First-principles data

We ran vdW-DF-C09 on La2Au3Cu (Pmm2) and found that its density of states within about 0.2 eV of the Fermi level is 0.689 states/eV per atom.